At the vdW-DF level, the (11-20) surface of YGaN2 (P3m1) (7.0 Å film) shows an E_vac − E_VBM of 3.59 eV.
According to HSEsol, a (110) film of ScCuSe2 (about 11 Å thick (on the ordered crystal's own axes), with Te for the outermost Se) has an E_vac − E_VBM of 5.63 eV.
According to DFT-LDA, a slab model of the (110) surface of AgBr (silver bromide) (film thickness ~14 Å) has an E_vac − E_VBM of 5.26 eV.
According to DFT-LDA, the (010) surface of Bi3AsSe3 (P21/m) (4.2 Å film) has an E_vac − E_VBM of 5.06 eV.
According to HISS, the (11-20) facet of Zn4MgS4Te (R3m) (5.9 Å thick film) has an E_vac − E_VBM of 6.39 eV.
At the r2SCAN meta-GGA level, the (100) facet of In3Ga2Sb5 (indium gallium antimonide) (I-4m2) (9.0 Å thick film) shows an E_vac − E_VBM of 4.71 eV.
At the DFT (PBEsol) level, the (100) surface of Al5P3As2 (C2) (8.8 Å film) shows an E_vac − E_VBM of 5.16 eV.
At the optPBE-vdW level, a 2D sheet of Mo2WS3Te3 (Cm) (1 monolayer) (remark: doubtful) shows an E_vac − E_VBM of 6.03 eV.
At the HSE12s level, the (001) facet of ScAgSe2 (scandium silver selenide) (P212121) (6.5 Å thick film) shows an E_vac − E_VBM of 6.83 eV.
At the rev-vdW-DF2 level, the (11-20) facet of Al2InPSb2 (P3m1) (10.7 Å thick film) shows an E_vac − E_VBM of 4.98 eV.
At the HSE12s+SOC level, the (110) facet of Sr2Ta2O7 (strontium tantalum oxide) (C2/m) (16.7 Å thick film) shows an E_vac − E_VBM of 7.35 eV.
According to vdW-DF2, the (11-20) facet of Sr2AuN (strontium gold nitride) (R-3m) (3.8 Å thick film) has an E_vac − E_VBM of 3.22 eV.
At the HSEsol level, a sheet of MgGeF4 (P1) (2 layers) shows an E_vac − E_VBM of 7.46 eV.
At the r2SCAN meta-GGA level, the (010) surface of CaZnAs (C2/m) (8.4 Å film) shows an E_vac − E_VBM of 3.38 eV.
At the SG4 level, the (001) surface of B-Ta2O5 (C2/c) (8.0 Å film) shows an E_vac − E_VBM of 8.20 eV.
At the LDA+U level, a 2D sheet of UNI (P4/nmm) (1 monolayer) shows an E_vac − E_VBM of 4.93 eV.
According to optPBE-vdW, the (001) facet of Ge3Si2 (I41/amd) (H-passivated thin film, t = 7.0 Å) has an E_vac − E_VBM of 5.21 eV.
According to HSE06 hybrid DFT, the (001) surface of Ba2GeO4 (I4/mmm) (6.5 Å film) has an E_vac − E_VBM of 3.81 eV.
According to DFT (PBEsol), a neutral S vacancy defect (Vac_S) (site 6 of 9) in a sheet of Mo3W2S9Se (30-atom simulation cell) (remark: doubtful) has an E_vac − E_VBM of 5.70 eV.
According to mBEEF, the (010) surface of Ga3NPAs (Imm2) (3.7 Å film) has an E_vac − E_VBM of 5.04 eV.
At the r2SCAN meta-GGA level, the (010) facet of Tl5F3Br2 (C2/m) (8.6 Å thick film) shows an E_vac − E_VBM of 5.67 eV.
According to sX-LDA, the (010) facet of Zn5S3Se2 (Imm2) (9.7 Å thick film) has an E_vac − E_VBM of 6.47 eV.
According to DFT (PBEsol), the (0001) facet of CmCl3 (P63/m) (10.3 Å thick film) has an E_vac − E_VBM of 6.59 eV.
At the HSE06 hybrid DFT level, the (11-20) facet of NiAs-type MgTe (12.5 Å thick film) shows an E_vac − E_VBM of 6.21 eV.